PBEsol gives an iridium adatom on rhodium (100) (remark: the same calculation in r2SCAN+rVV10 missed its lab check on metal adatoms; functionals disagree on its spin) an energy of adsorption from the free atom (negative for stable adsorption) of -6.849 eV. RPBE gives an isolated Ir adatom on 2 ML of pseudomorphic Ir on Ru(0001) (remark: the same calculation in r2SCAN+rVV10 missed its lab check on metal adatoms; the added element's arrangement is assumed) an energy of adsorption from the free atom (negative for stable adsorption) of -5.030 eV. PBEsol gives a lone Mo adatom on two epitaxial W monolayers strained to the in-plane lattice of the underlying Ta(110) (remark: the same calculation in r2SCAN+rVV10 missed its lab check on metal adatoms; the added element's arrangement is assumed) an energy of adsorption from the free atom (negative for stable adsorption) of -6.094 eV. RPBE predicts that a lone Mo adatom on Mo(110) strained biaxially by −1.5% (remark: the same calculation in r2SCAN+rVV10 missed its lab check on metal adatoms) has an energy of adsorption from the free atom (negative for stable adsorption) of -4.640 eV. PBEsol predicts that a single Co atom adsorbed on Si(111) with a monolayer of H (one atop each top-layer Si atom) (remark: the same calculation in r2SCAN+rVV10 missed its lab check on metal adatoms; the adatom is metastable, as it's lower once it enters or rearranges the surface; it lies within the top layers, so is no ordinary adatom) has an energy of adsorption from the free atom (negative for stable adsorption) of -4.463 eV. RPBE gives a single Cu adatom on one layer of pseudomorphic Pd on Cu(100) (remark: the same calculation in r2SCAN+rVV10 missed its lab check on metal adatoms; the adatom is partly embedded, or the surface buckles under it; the added element's arrangement is assumed) an energy of adsorption from the free atom (negative for stable adsorption) of -2.756 eV. r2SCAN+rVV10 gives a chlorine adatom on iridium (111) (remark: not checked against measurements) an energy of adsorption from the free atom (negative for stable adsorption) of -3.189 eV. r2SCAN+rVV10 predicts that a single Na adatom on Co(0001) (remark: this method missed its lab check on metal adatoms) has an energy of adsorption from the free atom (negative for stable adsorption) of -2.426 eV.